DFT results

Within PBEsol on HSE06 geometries, Co on Ti's site in anatase TiO2 (space group I41/amd) (charge -1, spin 2, about Cs symmetry, nucleus: Co with 6 O at 1.88 to 2.09 Å, part of the defect and with the most spin) is found to have an integrated spin magnetization in the atom's Voronoi volume of 2.900 electrons. substoichiometric polar Pca2_1 ZrO2 with uncompensated oxygen vacancies occupying 1.56% of the O sublattice ((111)-oriented film under -2% in-plane biaxial strain, Zr32O63 cell, homogeneous switching through the tetragonal structure) was studied in r²SCAN+rVV10, where its mean anion displacement between the two polarization states, relative to the cations equals 0.627 Å and its path-averaged dynamical charge of the anion equals -1.98 e. A free-standing 2.41 nm diameter [111] nanowire of cubic Al (space group #225) (199 atoms per unit cell, T = 300 K, transport along the wire axis) was studied in r2SCAN (remark: not checked against measurements; the k-mesh may miscount a channel), where its ballistic Landauer conductance at μ − EF = -0.2 eV equals 31.5 G₀, its ballistic Landauer conductance at μ − EF = -0.1 eV equals 27.1 G₀, its ballistic Landauer conductance at μ − EF = +0.1 eV equals 37.7 G₀ and its ballistic Landauer conductance at μ − EF = +0.2 eV equals 41.3 G₀. solid OsF6 (molecular crystal, space group Pnma, 4 formula units per primitive cell) was studied in rev-vdW-DF2 (remark: the crystal's vibrations may need more k-points; the crystal's electronic state is unsure), where its lowest zone-center optical phonon frequency equals 26 cm-1. The Cd_In-Cd_In associate in zincblende InP (charge -1, spin 1/2, about C2v symmetry, nucleus: In with 4 P at 2.52 to 2.57 Å, 2.52 Å from the atom with the most spin, mean of 2 alike) was studied in DD-PBE0 on HSE06 geometries (remark: probably depends on the cell's size), where its integrated spin magnetization in the atom's Voronoi volume equals -0.002 electrons. Within HSE06+rVV10 on r²SCAN+rVV10 geometries, one In atom on free-standing intact monolayer h-BN under 4% biaxial tension (remark: not checked against measurements) is found to have a through-sheet diffusion barrier from where the atom lands of 7.84 eV. the reactant complex of the gas-phase protolysis RhCl3F3 + HCl → RhCl4F2 + HF (quartet) was studied in ωB97X-D3(BJ), where its internuclear distance R(Cl–Cl) of the extra bond between the two reacting species equals 2.57 Å, its Mayer bond order of the additional Cl–Cl bond between the two reactants equals 0.44, its Σq_Hirshfeld (atoms of reactant 1) equals -0.08 e and its spin density summed over the first reactant's atoms equals 2.36. Within HSE06-D3(BJ)//r²SCAN+rVV10, the etch step (*O)SiF3 + Cl(g) → *O• + SiClF3(g) (Cl• breaking the last Si-O back bond, from the Si side; once the site has reacted with 2 HF) on α-cristobalite SiO2(101), θ(F) = 4.9 nm⁻² (1.63 nm² surface cell) (remark: this method missed its lab check on barriers; semilocal DFT tends to lower or remove radicals' barriers; without the halogen atom's spin-orbit coupling) is found to have an energy of the transition state relative to the isolated reactants of 1.49 eV. Within r2SCAN, C on O's site next to interstitial H in HfO2 (space group Pca21) (charge +3, at a 3-fold site of O, C1 symmetry, local vibrational mode: the 4th highest of 5, mainly a stretch of O-C) (remark: its lab check passed, but had no case like this) is found to have a Δω_harm (¹²C→¹³C at defect C) of -23.0 cm-1 and a Δω_harm (¹⁶O → ¹⁸O at an O site 1.44 Å from the defect C) of -15.7 cm-1. the reaction PFO* → PO* + F* on Pt(111) was studied in rev-vdW-DF2 (remark: not checked against measurements), where its reaction energy for separately adsorbed reactants and products equals 0.84 eV. An In atom (bonded to 5 O; to 4 O without the defect; 3.89 Å from the defect) at an O vacancy (charge +2; the missing O was bonded to 2 In, 1 Ga and 1 Zn; nearest metals Ga at 1.6 Å, Zn at 2.1 Å, In at 2.6 Å, In at 2.8 Å and Zn at 3.4 Å) in amorphous oxide with a metal composition of In:Ga:Zn = 2:1:2 was studied in r2SCAN (remark: not checked against measurements; a learned potential made the glass; without the cell's charged background, about 0.2 eV higher per unit of positive charge; with the core hole its sign may differ), where its In 1s binding energy shift without final-state effects, relative to the In average in the defect-free film equals 0.19 eV and its defect-induced initial-state shift in the In 1s binding energy of the same atom equals 0.09 eV. Within r²SCAN+rVV10 on rev-vdW-DF2 geometries, an ordered monolayer of the phosphonic acid C11H26NO3P (R-PO(OH)2 → RPO3H* + ½ H2, R = 11-aminoundecyl) on bare Mo(110) (4.09 molecules per nm², 2 per cell) (remark: not checked against measurements) is found to have a per-molecule reaction energy ΔEr (from the uncoated surface and gaseous reactant, ΔEr < 0 favorable) of -3.89 eV and a work function of the unfunctionalized surface of 4.77 eV.